First-principles data

Calculations on a (100)-oriented Cu₅Ni surface (space group C2/m, monoclinic) (film 15.0 angstroms in thickness) with TASK yield a work function Φ of 4.0 eV.